monoclinic ordered PdSi0.25Ge0.75 (space group Pm, no. 6) / optB88-vdW / volume 16.7 Å³ per atom
SiGeO4 (space group P21/c) / DFT-r2SCAN / lattice constant a 5.105 Å / lattice constant b 4.308 Å / lattice constant c 5.105 Å / density 5.334 g/cm³ / mean distance to the nearest neighbour 1.783 Å / β of the conventional cell 114.0 °
tetragonal CrFeB2 (space group I4_1md, no. 109), +1% uniaxial strain along [110] / DFT-PBE / magnetic moment 0.49 μB per atom
monoclinic ZrVSe4 (space group Pc, no. 7) / SevenNet-l3i5 (machine-learned potential) (remark: doubtful: it relaxed to a cell whose proportions differ from the given one's by over 8%) / shear modulus (Hill average) 21.91 GPa / Young's modulus (Hill average) 57.98 GPa / Poisson's ratio (Hill average) 0.323 / longitudinal speed of sound in a polycrystal 3.762 km/s / transverse speed of sound in a polycrystal 1.922 km/s / elastic Debye temperature 231.0 K
Ba3BPO3 (space group P63/mmc), +2% biaxial strain in the (0001) plane, other dimensions held / PET-MAD-S 1.6+D3(BJ) (machine-learned potential) / energy relative to the unstrained cell 8.101 meV/atom / mean in-plane stress, positive in tension 2.809 GPa
Nb2RuPt (space group P4/mmm) / vdW-DF2 / mean Fermi velocity 3.877 10⁵ m/s
Ca3AsI3 (space group Pm-3m) / PET-MAD-S 1.6 (machine-learned potential) / lowest optical phonon at the zone centre (negative if imaginary) 28.59 cm⁻¹
spinel tricobalt tetraoxide / DFT-PBEsol (remark: doubtful) / formation energy -1.00 eV per atom; vs observed: formation enthalpy = -891 kJ/mol, or -1.319 eV/atom
rhombohedral ordered Mg0.2Cd0.2Zn0.6Te (space group R3m, no. 160) / RPBE (remark: doubtful: it includes the strain energy of another functional's geometry) / formation energy -0.47 eV per atom
monoclinic Sr2MgTeO6 (space group C2/m, no. 12) / DFT-PBE / calculated smallest direct gap 2.723 eV
tetragonal ordered Sr0.5Ca0.5TiO3 (space group I-42m, no. 121), -0.5% uniaxial strain along [110] / rigid-ion Morse (force field) / energy relative to the unstrained cell 0.169 meV/atom / uniaxial stress, positive in tension -0.948 GPa
orthorhombic Cd3Se2Te (space group Immm, no. 71) / DFT-PBEsol / density of states within about 0.2 eV of the Fermi level 0.257 states/eV per atom